First-principles data

crystal, symmetry, case, theory, remark, result
Cu, Fm3̄m, "(111) cleavage through a layer of substitutional P on Cu sites, 1 P per 4 primitive in-plane unit cells (planar density 4.52 × 10¹⁴ cm⁻²), electrically neutral cell, fracture plane between layers initially 2.06 Å apart", RPBE on rescaled r²SCAN geometries, not checked against measurements, "change in rigid work of separation per P atom relative to the pure crystal -0.72 eV; ideal cleavage strength (rigid separation, estimated at the opening where the r2SCAN stress peaks) 14.5 GPa; peak traction change Δσ_max/σ_max,0 relative to the pure crystal (estimated at the r²SCAN peak opening) -16.3 %"
Co, P6₃/mmc, "(0001) cleavage through a layer of substitutional P on Co sites, 1 P per 4 primitive in-plane unit cells (planar density 4.78 × 10¹⁴ cm⁻²), electrically neutral cell, fracture plane between layers initially 1.98 Å apart", RPBE on rescaled PBEsol geometries, not checked against measurements, "change in rigid work of separation per P atom relative to the pure crystal -1.04 eV; σ_max of the rigid traction–separation curve (estimated at the PBEsol peak position) 24.9 GPa; relative change in peak traction with respect to the pure crystal, estimated at the PBEsol peak opening -14.0 %"
Al, Fm-3m, "cleavage through a sheet of P on Al sites in the (111) plane, 3.63 P per nm² or 1 per 4 primitive cells of the plane, neutral cell, cut between atomic planes 2.30 Å apart", RPBE on rescaled r²SCAN geometries, not checked against measurements, "change in rigid work of separation per P atom relative to the pure crystal -0.27 eV; ideal cleavage strength (rigid separation, estimated at the opening where the r2SCAN stress peaks) 9.81 GPa; peak traction change Δσ_max/σ_max,0 relative to the pure crystal (estimated at the r²SCAN peak opening) -9.2 %"